First-principles data

* MnScAsO (P4/nmm, tetragonal), neutral Mn-site vacancy, 32 atoms per supercell: HISS (remark: doubtful) total spin magnetic moment of the cell 32.99 μ_B
* ferrous pseudobrookite (Ti2FeO5), O-site F (next to 1 Fe and 3 Ti), substitution level 1/30: DFT-HSE06 (remark: doubtful) calculated largest eigenvalue gap in the neighborhood of the Fermi level 1.230 eV, calculated HOMO-LUMO gap 0.641 eV, total spin magnetic moment of the cell 23 μ_B, largest on-site spin moment 3.677 μ_B
* Ga5Al3Co6 (Pm, monoclinic): N12 (remark: doubtful: it includes the strain energy of another functional's geometry) enthalpy of formation -0.49 eV atom⁻¹
* Rh4ZrSc5 (P4/mmm, tetragonal), Sc-site Y (site 1 of 3), substitution level 1/20: PET-OMat-S (machine-learned potential) substitutional energy 0.54 eV
* TaPd6Bi (P4/mmm), neutral Ta vacancy, 32-atom cell, from the pure elements: DFT-r2SCAN ΔEf 1.58 eV
* IrNi (I41/amd), (100) surface, 7.3 Å film: TM electronic density of states near the Fermi level (within about 0.2 eV) 1.482 states/eV per atom
* Sn2Ni3 (R-3m, rhombohedral), (10-11) facet, slab thickness = 4.4 Å: DFT-PBEsol electronic density of states near the Fermi level (within about 0.2 eV) 1.050 states/eV per atom
* Ta2BaO6 (P-31m, trigonal): TM hole effective mass mh* harmonically averaged over directions 1.107 mₑ
* ZnHgCd2S4 (I-4, tetragonal): DFT-r2SCAN unit cell dimension a 5.766 Å, lattice parameter c 11.51 Å
* Ti3GeC (Cmcm, orthorhombic), (110) facet, slab thickness = 12.1 Å: DFT (LDA) electronic density of states near the Fermi level (within about 0.2 eV) 0.828 states/eV per atom
* ZnNi2V (P4/mmm, tetragonal), (110) facet, slab thickness = 5.4 Å: mBEEF (remark: doubtful: it includes the strain energy of another functional's geometry) surface formation energy 2.23 J/m^2
* MoWV6 (P4/mmm, tetragonal): DFT-PBEsol electronic density of states near the Fermi level (within about 0.4 eV) 1.361 states/eV per atom
* HfTiSnSe3S3 (Cm): GAM (remark: doubtful) conduction-band effective mass 0.81 mₑ
* Ni7Co2 (P-31m, trigonal), (11-20) facet, slab thickness = 6.4 Å: DFT-r2SCAN electronic density of states near the Fermi level (within about 0.2 eV) 0.953 states/eV per atom, degree of spin polarisation around EF -71.76 %, largest on-site spin moment 2.056 μ_B
* NbMoSe4 (Pmma, orthorhombic): BEEF-vdW calculated VBM–CBM gap 0.00 eV
* InGa2PAs2 (P3m1), Se substituting for P (site 2 of 2), 1 in 8: DFT-r2SCAN (remark: doubtful) substitutional energy 0.18 eV